1. H₂O₂* → OOH* + H* on EtCp-precovered Rh(111) (1.9 EtCp/nm²), supercell area of 1.57 nm²: harmonic transition-state theory on rev-vdW-DF2 (remark: this method missed its lab check on clean surfaces' barriers; any barrier to entering the layer is left out; may be too fast, as any rise to the separated fragments isn't counted; a reactant or product has no intact minimum) log10 of the reactive uptake coefficient at 300 °C, excluding site blocking by the layer -0.5